At the B3LYP-D4/C-PCM with 12 explicit outer waters level, aqueous [Hf(C6H4O2)2(OH)2]²⁻ (octahedral, singlet, ligand bound by 4 phenolic O; ligand, in any protonation state: catecholate) shows a mean bond length from Hf to the ligand's phenolic O of 2.149 Å, a Hf–O(H) bond length (avg.) of 2.067 Å, a number of H-bonds donated to outer-shell waters of 1 and a number of solute–outer water hydrogen bonds with the solute as acceptor of 10.
According to r2SCAN+rVV10, one Ar atom in a-TiSi<sub>2</sub>O<sub>6</sub> (at one cell's bottleneck, in a ring of 2 Ti, 4 Si and 6 O atoms, centred 2.19 Å from the nearest atom of the undisturbed glass, closest contact Ar to O 2.67 Å, at the transition state) (remark: a learned potential made the glass; bonds of the glass change) has a Bader topological charge of Ar of -0.01 e, a maximum atomic displacement of the glass of 0.71 Å and a distortion energy of the glass matrix of 0.51 eV.
According to LAK on r2SCAN geometries, an O atom (neighbours In at 2.10 Å (which has 6 O), In at 2.22 Å (4 O), In at 2.32 Å (6 O), In at 2.36 Å (6 O); 2.91 Å from the defect) at an O vacancy with one H 2.4 Å away (charge 0; as H on metal; the missing O was bonded to 1 In and 2 Ga; the metals nearest to the vacant site are In at 1.8 Å, In at 2.4 Å, Ga at 2.6 Å, Zn at 3.0 Å and Ga at 3.5 Å) in amorphous In-Ga-Zn oxide (In:Ga:Zn = 2:1:1) (remark: a learned potential made the glass; this form is never the stable one in HSE06) has a s-projected atomic spin population (PAW sphere) of 0.008 electrons and an α minus β p-electron population in the atom's PAW sphere of 0.122 electrons.
According to PBEsol on r2SCAN geometries, Ta substituting for Nb in trigonal diniobium nitride in #162 (Δμ<sub>i</sub> ≤ 0 and vacancy E<sub>f</sub> ≥ 0 as the only bounds on the rich limits, no limits from other compounds) (remark: not checked against measurements) has a heat of solution of bulk tantalum at the Nb-rich limit of 0.00 eV and a heat of solution of bulk tantalum at the N-rich limit of -1.61 eV.
According to r2SCAN, H substituting for P in cubic ordered Ga<sub>0.75</sub>Al<sub>0.25</sub>P in #215 (ordered alloy) has a no. of unpaired electrons for defect charge +2 of 0.0, a no. of unpaired electrons for defect charge 0 of 0.0, a no. of unpaired electrons for defect charge -1 of 1, a no. of unpaired electrons for defect charge -2 of 0.0 and a H site-projected magnetic moment inside the PAW augmentation sphere, defect charge -1 of 0.00 μ_B.
According to DD-r2SCAN, Ge substituting for Si next to S substituting for C in 4H-silicon carbide (on the hexagonal C and hexagonal Si sites, net moment 1 μB at charge +1 and 0 μB at charge 0) (remark: the pair isn't bound at some charges) has a donor level (+1/0) above E<sub>v</sub> of 2.95 eV and a donor level (+1/0) below E<sub>c</sub> of 0.55 eV.
According to r2SCAN+rVV10//rev-vdW-DF2, ZrF<sub>3</sub> adsorbate on the Si-terminated (021) surface of ZrSi<sub>2</sub> (axis setting c < a < b) (remark: the same calculation in rev-vdW-DF2 missed its lab check on binding energies) has a ΔG<sub>ads</sub> (harmonic approximation, 200 °C, 10 Pa) of -1.87 eV, a ΔG<sub>ads</sub> (harmonic approximation, 300 °C, 10 Pa) of -1.59 eV and a ΔG<sub>ads</sub> (harmonic approximation, 400 °C, 10 Pa) of -1.31 eV.
At the r2SCAN with HSE06 band edges level, Ir substituting for Ti in tetragonal perovskite barium titanate (remark: the perfect host is probably unstable at 0 K; spin-orbit coupling matters here, and is left out; less sure for a partly filled d or f shell; a charge may not be stable; the host's gap is unsure) shows a double donor level (+2/+1) above E<sub>v</sub> of 1.52 eV, a double donor level (+2/+1) below E<sub>c</sub> of 1.78 eV, a donor level (+1/0) above E<sub>v</sub> of 1.71 eV, a donor level (+1/0) below E<sub>c</sub> of 1.60 eV, an acceptor level (0/-1) above E<sub>v</sub> of 1.77 eV and an acceptor level (0/-1) below E<sub>c</sub> of 1.54 eV.
According to r2SCAN with semicore states, an O atom (bonded to 1 In and 3 Zn at 1.98 to 2.15 Å) in amorphous phase of In-Ga-Zn-O with 1:3:6 cation stoichiometry (defect-free, melt-quenched sample 8) (remark: such values missed their lab check; a learned potential made the glass) has a ¹⁷O C_Q of 1.87 MHz.
According to r2SCAN, an O atom (bonded to 2 In and 2 Ga; 3.39 Å from the defect) at an O vacancy with one H 3.3 Å away (charge -1; as H on metal; the missing O was bonded to 1 In and 2 Ga; the metals nearest to the vacant site are In at 1.5 Å, Ga at 1.7 Å, Ga at 2.7 Å, Ga at 3.5 Å and In at 3.7 Å) in a-In-Ga-O (cation ratio In:Ga = 1:1) (remark: such values missed their lab check; a learned potential made the glass; metals trap two of the electrons, and in HSE06 such forms are almost never as stable as charge +1) has a ¹⁷O C_Q of 3.42 MHz and an asymmetry η<sub>Q</sub> of the quadrupole coupling tensor of 0.64.
At the LAK on r2SCAN geometries level, BAs:Be (F-43m, [Be] = 1.1×10²¹ cm⁻³, 3.12% of the B sublattice) (neutral dopants on a regular lattice, r2SCAN cell of the dopant-free crystal, SOC off) (remark: not checked against measurements) shows an energy shift on doping of the lowest component of the split conduction band minimum of 0.077 eV, a fraction of conduction-band-edge spectral weight in the lowest of the split levels of 88 %, an energy of the second-lowest split conduction-band-edge level in the doped crystal relative to the undoped edge of 0.128 eV and a spectral weight of the second-lowest sublevel of the split CBM of 10 %.
According to a mean-field microkinetic model on r2SCAN+rVV10//rev-vdW-DF2 (worse than guessing on published processes), thermal AB-cycle ALD of Mo<sub>5</sub>Si<sub>3</sub> (A = Mo(C<sub>6</sub>H<sub>6</sub>)<sub>2</sub>, B = SiH<sub>3</sub>N(CH<sub>3</sub>)<sub>2</sub>) on Si-terminated Mo<sub>5</sub>Si<sub>3</sub>(110) (doses: 10 Pa for 2 s then 100 Pa for 10 s, with 5 s purges) (remark: this model missed its lab check; the model has no sink for the precursor's carbon, so any that stays limits growth; no growth of Mo5Si3, with solid SiC favoured; that may be false, as this functional puts deposition too far uphill) has a net Mo growth per cycle at 400 °C of 0.00 atoms/nm² and a net Si growth per cycle at 400 °C of 0.00 atoms/nm².